Simulation summary

Crystal  Space group  Case  Functional  Remark  γ_surf [J/m2]
MnFeRh2(110)  Fm-3m  -  r²SCAN  -  2.22
Mg6TiO8(001)  C2/m  -  r²SCAN  -  1.56
Cs7Zn12InSe16(-212)  P1  -  r²SCAN+rVV10  -  0.39
LiSrOF(111)  Pnma  -  r²SCAN  -  0.79
ZnIn2SiP4  I-42m  (101) surface  r²SCAN+rVV10  -  1.02
Mg6Cd6Sn12BiP23  P1  (12-2) surface  r²SCAN  may be polar  0.78
Nb3ReOs  R-3m  (11-20) surface  r²SCAN  -  2.85
ZnFe3Ga28N32(0001)  P3m1  -  GGA-PBEsol  -  2.06
SrPoO3(100)  Pna21  -  r²SCAN  -  0.73
Zr3AlSi5(301)  Cmcm  -  r²SCAN  -  1.66
TaNb11Si11B  Amm2  (231) surface  GGA-PBEsol  -  1.69
ScTi5N3(40-3)  C2/m  -  r²SCAN  -  2.23
KBa7Sb3Te3(11-20)  R3  -  r²SCAN+rVV10  -  0.64
CuInSeS  I212121  (012) surface  r²SCAN  -  0.50
Sr15SiO16(02-21)  R3m  -  r²SCAN  -  0.57
Pd4VMo7N6(0001)  P-6m2  -  r²SCAN  -  1.43
LiCu2AsS4  I-4  (101) surface  r²SCAN  may be polar  0.62
Li6BiTaO8  P2  (011) surface  r²SCAN  -  0.85
chalcopyrite beryllium silicon nitride(112)  -  -  r²SCAN  -  3.39
ZrOsP(10-11)  P-62m  -  r²SCAN  -  1.92
CaFeMoSb2(PO4)6  R3  (10-14) surface  r²SCAN+U  -  0.86
LiCdZnTe3(11-23)  P-3m1  -  r²SCAN+rVV10  -  0.29
Ti2BN(112)  I41/amd  -  r²SCAN  -  2.07
Hf7B10N2(10-13)  P-6m2  -  r²SCAN  -  3.19
Cd3Ga3SbSi2O14  P321  (11-21) surface  GGA-PBEsol  may be polar  1.02
BiICl4(150)  C2/c  -  r²SCAN+D4  -  0.12
CsSr2LaMg8Al8N16(210)  I4/m  -  r²SCAN  -  1.31
PrRu2Si2(101)  Fddd  -  r²SCAN  -  1.57
NaAg3Th2O6(001)  C2/m  -  r²SCAN  -  0.77
CsCuTeS3(111)  P213  -  r²SCAN+rVV10  -  0.30
(NH4)6K3Mg7Ru2F27(10-11)  P-3  -  r²SCAN  may be polar  0.80
hexagonal close-packed yttrium(0001)  -  -  r²SCAN  -  1.10